Calculated properties

Formula & Space group & Case & Method & Bader charge of Be [e] & Magnetic moment of Be [μB] & Relaxation volume [Å³] & Shortest Be-Al distance [Å] \\
\hline
niobium trialuminide & I4/mmm, #139 & niobium-site beryllium (BeNb) & r2SCAN meta-GGA & 0.39 & 0 & -2.0 & 2.64 \\